Ti2FeCoSb2 in P-4m2, W substituting for Ti, 1 in 8 by PBEsol → electronic density of states near the Fermi level (within about 0.4 eV) 0.915 states/eV per atom, net μ_spin per cell 0.000 Bohr magnetons, highest spin magnetic moment among all atomic sites 0.000 Bohr magnetons